| Crystal | Space group | Case | Method | Peak relaxation-time-normalized power factor at 300 K with S at least 100 μV K⁻¹ in absolute value [×10¹⁰ W/(m K² s)] |
|---|---|---|---|---|
| ordered Ba0.5Sr0.5O | P4/mmm | p-type conduction | HSE06+SOC | 11 |